When Bi2O4Sr (C2/m, #12) (gap: HSE06, wavelength: 193, period: 100, width: 30, height: 150) is calculated with r2SCAN with the gap of HSE06, with independent particles, the index of refraction of the film at 193 nm is 2.13 and the 193 nm k value of the film is 1.04.